Calculated properties

Formula & Symmetry & Method & Remark & Result \\
\hline
cubic ordered RbBa0.5Ca0.5Br3 & No. 225 & r2SCAN+rVV10 & - & heat of formation -2.16 eV atom⁻¹ \\
monoclinic Br5CoFHf & No. 4 & r2SCAN+U & - & V/N 29.8 Å^3/atom \\
monoclinic F6Mn2Ni & No. 15 & r2SCAN+U & - & calculated density 4.48 g/cm^3; energy relative to competing phases 30 meV/atom \\
trigonal Ag2Gd3In & No. 164 & DFT (r2SCAN) & - & V/N 25.3 Å^3/atom \\
monoclinic ordered Zr0.5Ti0.5NCl & No. 11 & DD-r2SCANH with spin-orbit coupling & - & DD-r²SCANH direct–fundamental gap difference Eg,dir − Eg 0.00 eV \\
trigonal CaI2 (calcium iodide) & No. 164 & r2SCAN+rVV10 & - & magnetic moment 0.00 μB per atom \\
rhombohedral MnNb2O6 (manganese niobate) & No. 146 & r2SCAN+U & - & heat of formation -2.78 eV atom⁻¹ \\
tetragonal BeI4Sr & No. 125 & r2SCAN+rVV10 & - & heat of formation -1.26 eV atom⁻¹ \\
orthorhombic AsB2V2 & No. 65 & DFT-PBE & - & heat of formation -0.38 eV atom⁻¹ \\
tetragonal F4KNi & No. 123 & r2SCAN+U & the magnetic order is undecided & largest atom-resolved magnetic moment 1.08 Bohr magnetons; magnetisation μ0M 0.14 T; abs((N_↑ − N_↓)/(N_↑ + N_↓)) at EF 100 %; FM stabilisation energy against the most favourable competing order 2.2 meV per magnetic atom \\
tetragonal Cl5Cs3Mg & No. 140 & r2SCAN+rVV10 & - & heat of formation -2.33 eV atom⁻¹ \\
tetragonal BaN2Zr & No. 129 & DFT (r2SCAN) & - & K0 108 GPa \\